Computed values

CdTb<sub>2</sub>Ge<sub>2</sub> (2 0 1) in P4/mbm
functional: r2SCAN
surface energy: 1.14 J/m2

NiSrO<sub>2</sub> (0 1 0) in Cmcm, no spin
functional: r2SCAN+U
surface energy: 0.70 J/m2

Tc<sub>3</sub>La<sub>4</sub>O<sub>12</sub> (11-20) in R-3
functional: r2SCAN
surface energy: 1.36 J/m2

TlKBr<sub>4</sub> (1 0 1) in I4<sub>1</sub>/a
functional: r2SCAN+rVV10
surface energy: 0.19 J/m2